| formula | space group | case | functional | remark | WF [eV] |
|---|---|---|---|---|---|
| Sc3Pd2Ni | P-3m1, trigonal | (10-10) surface, 3.9 Å film | GGA-PBEsol | doubtful: this method may have relaxed the cell to another structure than the given one | 3.11 |
| Y5RuAg4 | P4/mmm, tetragonal | (101) surface, 10.3 Å film | HSE12s | - | 3.41 |
| RhPd3As8 | R-3, rhombohedral | (0001) surface, 3.5 Å film | HSE06 hybrid DFT | - | 5.00 |
| Ca2Pd6Sb3 | P-62m, hexagonal | (10-10) surface, 19.7 Å film | v2-sregTM | - | 3.91 |